Simulation summary

Formula & Space group & Case & Functional & Remark & Result \\
\hline
La$_{2}$Ti$_{2}$SiO$_{9}$ & #12 & neutral Ti vacancy (V$_\text{Ti}$) (site 1 of 2), pure-element reservoirs, 28-atom supercell & DFT (PBEsol) & - & formation energy 15.03 eV \\
GaAl3O6 & R-3 & (11-20) surface, 9.7 Å film & DFT (PBE) & doubtful: it includes the strain energy of another functional's geometry & surface energy 1.55 J/m2 \\
antimony triselenide & #62 & neutral Sb vacancy (V$_\text{Sb}$) (5-fold site), Sb-rich limit, 40-atom supercell & PBE+D3(BJ) & - & formation energy 2.83 eV \\
GdInN2 & R-3m & - & PET-OMat-S (machine-learned potential) & without LO-TO splitting & highest zone-center phonon frequency 501 cm-1 \\
ordered HfSe$_{0.75}$S$_{1.25}$ & #8 & - & DFT (PBE) & doubtful: it includes the strain energy of another functional's geometry & formation energy -1.55 eV/atom \\
MoGeSi & #107 & - & DFT (r2SCAN) & - & density of states within about 0.2 eV of the Fermi level 0.083 states/eV per atom; shear modulus (Hill average) 172.6 GPa; Young's modulus (Hill average) 400.1 GPa; elastic constant C11 381.2 GPa; elastic constant C12 103.5 GPa; elastic constant C13 87.03 GPa \\
ordered W$_{0.5}$Mo$_{0.5}$O$_{2}$ & #65 & (010) facet, 7.0 Å thick & DFT (PBE) & - & surface energy 1.14 J/m2 \\
TiGeSi & #22 & Zn incorporated on the Si sublattice (Zn$_\text{Si}$), 1/12 substitution & MACE-MPA-0 (machine-learned potential) & - & substitution energy 0.61 eV \\